{"formula": "Hf(C6H5O7)(H2O)5⁺ (aq)", "case": "square antiprismatic, singlet, ligand bound by 1 alcohol O and 2 carboxyl O, protonated at carboxyl O; ligand, in any protonation state: citrate", "xc": "B3LYP-D4/C-PCM with no outer waters", "bond length between Hf and the ligand's alcohol O [Å]": 2.061, "d_min(Hf–O_carboxyl) [Å]": 2.130, "greatest interatomic distance between hafnium and a carboxyl oxygen bonded to it [Å]": 2.169, "distance from Hf to the nearest coordinated water oxygen [Å]": 2.258, "longest Hf–O(H2O) bond [Å]": 2.354}